First-principles data

| Compound | Symmetry | System | Theory | Density of states within about 0.2 eV of the Fermi level [states/eV per atom] |
|---|---|---|---|---|
| (100)-oriented Ge$_2$HfNi$_2$ surface | P4/nmm | 3.8 Å thick layer | LDA | 0.672 |
| InPd$_8$ | I4/mmm | - | BEEF-vdW | 1.160 |
| (010)-oriented Au$_4$CuGa surface | Cmmm | 10.9 Å thick layer | r2SCAN | 0.312 |
| Ta2PtPd4 | C2/m | (100) surface, 8.9 Å film | r2SCAN | 0.622 |